Calculated properties

Mo(acac)(ads) + H(ads) → Mo(ads) + Hacac(ads) on Mo(111), Hacac: acetylacetone (enol), acac: acetylacetonate by rev-vdW-DF2 (remark: the saddle is only one stage's, and another may be higher; DFT didn't follow the whole path) → Mo-C distance in the transition state (breaking bond) 2.30 Å, O-H distance in the transition state (forming bond) 1.35 Å, magnitude of the transition state's imaginary frequency (rigid slab) 1352 cm-1, net Bader charge on the adsorbate in the transition state -1.25 e, zero-point correction to the forward barrier -0.08 eV